When a thin (110)-oriented layer of W5As4 (about 14 Å thick) is calculated with DFT-PBEsol, the unit cell dimension a is 3.256 angstrom, the unit cell dimension b is 13.55 angstrom, the average nearest-neighbor distance is 2.528 angstrom and the thickness t measured between outermost atomic centres is 11.61 angstrom. When Be_{Al} (site 1 of 2) in D022 Al3Ta (6.67% Be) is calculated with DFT-r2SCAN, the unit cell dimension a is 3.804 angstrom, the c is 8.513 angstrom, the ⟨dNN⟩ (dopant site, 12-fold coordination) is 2.769 angstrom and the change in average atomic volume is -1.560 %.